Computed values

DFT (PBEsol) run on L12 TaCo3, (111) biaxial strain, ε = +2.4% finished: lowest zone-centre optic mode frequency (negative when imaginary) = 157.9 cm^-1
DFT (PBEsol) run on Zn2SnSiN4 in I-4, -2% biaxial strain in the (001) plane finished: lowest zone-centre optic mode frequency (negative when imaginary) = 155.0 cm^-1, mean clamped-ion dielectric constant = 6.269, mean long-wavelength refractive index = 2.504
PET-MAD-S 1.6+D3(BJ) (machine-learned potential) run on LuHAt2 in #194 finished: lowest zone-centre optic mode frequency (negative when imaginary) = 14.19 cm^-1
PBE0-1/3+SOC run on MgZn4O5 in I-4m2 finished: lowest zone-centre optic mode frequency (negative when imaginary) = 95.44 cm^-1
DFT (PBEsol) run on Ti3S in #63 finished: lowest zone-centre optic mode frequency (negative when imaginary) = 140.2 cm^-1
DFT-LDA run on Ca2MgS3 in #164 finished: lowest zone-centre optic mode frequency (negative when imaginary) = 137.4 cm^-1
r2SCAN+D3(BJ) run on Sb2AsS2 in #12, 1 GPa finished: lowest zone-centre optic mode frequency (negative when imaginary) = 31.08 cm^-1
HSE12s run on SrPtAl in P-62m finished: lowest zone-centre optic mode frequency (negative when imaginary) = 41.80 cm^-1
BLYP+U run on HfTiN2O in #107, (110)-plane biaxial strain: +1.6%, cell clamped out of plane finished: lowest zone-centre optic mode frequency (negative when imaginary) = 162.8 cm^-1, mean clamped-ion dielectric constant = 6.497, mean long-wavelength refractive index = 2.549
DFT (PBEsol) run on ordered Sn0.125Ge0.125Si0.75 in #111, (001)-plane biaxial strain: +2.4%, cell clamped out of plane finished: lowest zone-centre optic mode frequency (negative when imaginary) = 83.07 cm^-1
rVV10 run on BiSbTe5 in #8, -3% [010] uniaxial strain finished: lowest zone-centre optic mode frequency (negative when imaginary) = 33.42 cm^-1
DFT (PBEsol) run on CoNi3Ga4Ge4 in #121, -3.6% [110] uniaxial strain finished: lowest zone-centre optic mode frequency (negative when imaginary) = 84.42 cm^-1